{"compound": "elementary step CCHCHCCHO* + * → CCHCHCCO* + H* on Rh(211)", "method": "r²SCAN+rVV10//rev-vdW-DF2", "remark": "not checked against measurements; the slab's lower magnetic state isn't used", "reaction energy relative to isolated adsorbed species, without coadsorbate interactions [eV]": -0.04}
{"compound": "a-SiO2 (4.1 OH/nm²)", "system": "reaction O-H* + Hf(NEtMe)4 → O-Hf(NEtMe)3* + HNEtMe (Hf(NEtMe)4 = tetrakis(ethylmethylamido)hafnium) at a full inhibitor layer of acetic acid (bound by AcOH + OH* → C2H3O2* + H2O; 3.4 per nm²), less one molecule per cell,, 1.45 nm² of surface per supercell", "method": "rev-vdW-DF2//r²SCAN+rVV10", "remark": "not checked against measurements; one patch of a glass that a learned potential made; the separated products may be too high; the slab has a lower form", "ΔE_rxn (separated reactants → separated products) [eV]": -1.32}